Calculations on a surface Hf atom (bonded to 6 O, and to O of the adsorbate; 1.2 Å below the adsorbate-free surface's top heavy atom) beside intact adsorbed acetic acid on pristine monoclinic HfO2(001) (at a coverage of 0.95/nm²) with PBEsol ΔSCF on r²SCAN+rVV10 geometries (remark: its lab check passed, but had no case like this; the surface is metastable, as it has a lower form; at best metastable, as a reacted form is lower; a bond of the surface opens; less sure for a transition metal in a compound) yield a ΔBE(Hf 4f7/2) vs. the substrate peak of 0.12 eV. Calculations on a Hf atom (in C2H6HfO2; bonded to 2 O, and to 3 O of the surface) of the adsorbed product of the step O-H* + O-Hf(OMe)3* → (O)2Hf(OMe)2* + MeOH (earlier: Hf(OMe)4 monomer binds at O-H and loses OMe as MeOH) on a-SiO2 with OH coverage of 4.1 nm⁻² (at a coverage of 0.69/nm²) with r²SCAN ΔSCF on r²SCAN+rVV10 geometries (remark: not checked against measurements; one small patch, and a learned potential made the glass; the surface is metastable, as it has a lower form; the product may have lower forms; less sure for a transition metal in a compound) yield a core-level Hf 4f7/2 binding-energy shift (relative to Hf bonded to 4 O in gaseous Hf(OMe)4) of 0.96 eV, an initial-state part of the Hf 4f7/2 shift (relative to Hf bonded to 4 O in gaseous Hf(OMe)4) of 1.55 eV and a final-state (screening) part of the Hf 4f7/2 shift (relative to Hf bonded to 4 O in gaseous Hf(OMe)4) of -0.59 eV.